First-principles data

vdW-DF-cx predicts that rhombohedral In3TiO6 [R3] has a volume of 12.6 Å³ per atom.
GGA-PBE predicts that tetragonal Ni7FePt6 [P4/mmm] has a magnetization M of 0.26 μB/atom.
Stillinger-Weber (force field) gives monoclinic Hg6STe5 [Cm] a GH of 15.15 GPa and an E_VRH of 40.90 GPa.
PET-MAD-S 1.6 (machine-learned potential) gives tetragonal Zr2SiN4 [I-42d] a bulk modulus of 181 GPa.